First-principles data

GaN channel with an amorphous Y0.7B0.3O1.5 dielectric
functional: DFT (r2SCAN)
remark: a learned potential made the glass
dielectric layer mass density: 4.360 g/cc
relative permittivity of the insulating film at optical frequencies: 3.349

single-layer WS2 channel with an amorphous SixZr1−xO2 (x = 0.7) dielectric
functional: DFT (r2SCAN)
remark: a learned potential made the glass; this method failed its lab check
dielectric layer mass density: 2.932 g/cc
relative permittivity of the insulating film at optical frequencies: 2.623

SiGe3 channel with an amorphous Sn0.6Sc0.4O1.8 dielectric
functional: DFT (r2SCAN)
remark: a learned potential made the glass; this method failed its lab check
dielectric layer mass density: 5.154 g/cc
relative permittivity of the insulating film at optical frequencies: 3.927

Si channel with an amorphous TixHf1−xO2 (x = 0.6) dielectric
functional: DFT (r2SCAN)
remark: a learned potential made the glass; this method failed its lab check
dielectric layer mass density: 5.607 g/cc
relative permittivity of the insulating film at optical frequencies: 4.509

amorphous Hf0.7Sr0.3O1.03N0.44 on GaN
functional: DFT (r2SCAN)
remark: a learned potential made the glass
dielectric layer mass density: 7.419 g/cc
relative permittivity of the insulating film at optical frequencies: 4.256

4H-SiC channel with an amorphous Hf0.6Y0.4O1.8 dielectric
functional: DFT (r2SCAN)
remark: a learned potential made the glass
dielectric layer mass density: 7.385 g/cc
relative permittivity of the insulating film at optical frequencies: 3.933

4H-SiC channel with an amorphous Hf0.6La0.4O1.8 dielectric
functional: DFT (r2SCAN)
remark: a learned potential made the glass
dielectric layer mass density: 7.774 g/cc
relative permittivity of the insulating film at optical frequencies: 4.109

amorphous Si0.8Al0.2O1.9 on monolayer MoTe2
functional: DFT (r2SCAN)
remark: a learned potential made the glass; this method failed its lab check
dielectric layer mass density: 2.261 g/cc
relative permittivity of the insulating film at optical frequencies: 2.173

Si channel with an amorphous Y0.8Be0.2O1.4 dielectric
functional: DFT (r2SCAN)
remark: a learned potential made the glass; this method failed its lab check
dielectric layer mass density: 4.808 g/cc
relative permittivity of the insulating film at optical frequencies: 3.710

Si channel with an amorphous Hf2Y2O7 dielectric
functional: DFT (r2SCAN)
remark: a learned potential made the glass; this method failed its lab check
dielectric layer mass density: 7.044 g/cc
relative permittivity of the insulating film at optical frequencies: 3.930

GaN channel with an amorphous Ga0.7Ti0.3O1.65 dielectric
functional: DFT (r2SCAN)
remark: a learned potential made the glass
dielectric layer mass density: 4.317 g/cc
relative permittivity of the insulating film at optical frequencies: 3.647

GaN channel with an amorphous Ga0.6Ba0.4O1.3 dielectric
functional: DFT (r2SCAN)
remark: a learned potential made the glass
dielectric layer mass density: 4.870 g/cc
relative permittivity of the insulating film at optical frequencies: 3.148

3C-SiC channel with an amorphous La0.5Ta0.5O1.22N0.52 dielectric
functional: DFT (r2SCAN)
remark: a learned potential made the glass; this method failed its lab check
dielectric layer mass density: 7.178 g/cc
relative permittivity of the insulating film at optical frequencies: 4.881

3C-SiC channel with an amorphous ZrxGe1−xO2 (x = 0.6) dielectric
functional: DFT (r2SCAN)
remark: a learned potential made the glass; this method failed its lab check
dielectric layer mass density: 4.411 g/cc
relative permittivity of the insulating film at optical frequencies: 3.537

single-layer WS2 channel with an amorphous P0.6Zr0.4O2.3 dielectric
functional: DFT (r2SCAN)
remark: a learned potential made the glass; this method failed its lab check
dielectric layer mass density: 3.006 g/cc
relative permittivity of the insulating film at optical frequencies: 2.720

Si channel with an amorphous Be0.7Nb0.3O1.45 dielectric
functional: DFT (r2SCAN)
remark: a learned potential made the glass; this method failed its lab check
dielectric layer mass density: 3.226 g/cc
relative permittivity of the insulating film at optical frequencies: 3.218

Ge channel with an amorphous Ti2Y2O7 dielectric
functional: DFT (r2SCAN)
remark: a learned potential made the glass; this method failed its lab check
dielectric layer mass density: 4.333 g/cc
relative permittivity of the insulating film at optical frequencies: 4.188

amorphous Y0.8Pr0.2O1.5 on Si
functional: DFT (r2SCAN)
remark: a learned potential made the glass; this method failed its lab check
dielectric layer mass density: 5.183 g/cc
relative permittivity of the insulating film at optical frequencies: 3.825

Si channel with an amorphous HfxSi1−xO2 (x = 0.9) dielectric
functional: DFT (r2SCAN)
remark: a learned potential made the glass; this method failed its lab check
dielectric layer mass density: 8.129 g/cc
relative permittivity of the insulating film at optical frequencies: 3.819

amorphous Mg2Pr2O5 on GaN
functional: DFT (r2SCAN)
remark: a learned potential made the glass
dielectric layer mass density: 5.057 g/cc
relative permittivity of the insulating film at optical frequencies: 3.679

4H-SiC channel with an amorphous La0.6Mg0.4O1.3 dielectric
functional: DFT (r2SCAN)
remark: a learned potential made the glass
dielectric layer mass density: 5.202 g/cc
relative permittivity of the insulating film at optical frequencies: 3.801

GaN channel with an amorphous Zr0.7Si0.3O1.71N0.19 dielectric
functional: DFT (r2SCAN)
remark: a learned potential made the glass
dielectric layer mass density: 4.301 g/cc
relative permittivity of the insulating film at optical frequencies: 3.840

GaSb channel with an amorphous Mg0.7Al0.3O1.15 dielectric
functional: DFT (r2SCAN)
remark: a learned potential made the glass; this method failed its lab check
dielectric layer mass density: 2.891 g/cc
relative permittivity of the insulating film at optical frequencies: 2.761

Si channel with an amorphous Al0.5B0.5O0.33N0.78 dielectric
functional: DFT (r2SCAN)
remark: a learned potential made the glass; this method failed its lab check
dielectric layer mass density: 2.506 g/cc
relative permittivity of the insulating film at optical frequencies: 3.417

4H-SiC channel with an amorphous Ho0.6Sc0.4O1.5 dielectric
functional: DFT (r2SCAN)
remark: a learned potential made the glass
dielectric layer mass density: 6.745 g/cc
relative permittivity of the insulating film at optical frequencies: 3.935

Si channel with an amorphous Ta2O5 dielectric
functional: DFT (r2SCAN)
remark: a learned potential made the glass; this method failed its lab check
dielectric layer mass density: 6.855 g/cc
relative permittivity of the insulating film at optical frequencies: 3.909

InGaP2 channel with an amorphous Si2Ta2O9 dielectric
functional: DFT (r2SCAN)
remark: a learned potential made the glass; this method failed its lab check
dielectric layer mass density: 4.570 g/cc
relative permittivity of the insulating film at optical frequencies: 2.940

GaN channel with an amorphous ZnxSr1−xO (x = 0.9) dielectric
functional: DFT (r2SCAN)
remark: a learned potential made the glass
dielectric layer mass density: 5.113 g/cc
relative permittivity of the insulating film at optical frequencies: 4.025

single-layer MoTe2 channel with an amorphous In0.8La0.2O1.5 dielectric
functional: DFT (r2SCAN)
remark: a learned potential made the glass; this method failed its lab check
dielectric layer mass density: 6.433 g/cc
relative permittivity of the insulating film at optical frequencies: 4.250

4H-SiC channel with an amorphous Mg0.8Hf0.2O1.2 dielectric
functional: DFT (r2SCAN)
remark: a learned potential made the glass
dielectric layer mass density: 4.739 g/cc
relative permittivity of the insulating film at optical frequencies: 3.189

SiGe3 channel with an amorphous La0.6Zr0.4O1.7 dielectric
functional: DFT (r2SCAN)
remark: a learned potential made the glass; this method failed its lab check
dielectric layer mass density: 5.717 g/cc
relative permittivity of the insulating film at optical frequencies: 4.247

4H-SiC channel with an amorphous B0.7Sc0.3O0.91N0.39 dielectric
functional: DFT (r2SCAN)
remark: a learned potential made the glass
dielectric layer mass density: 2.349 g/cc
relative permittivity of the insulating film at optical frequencies: 3.078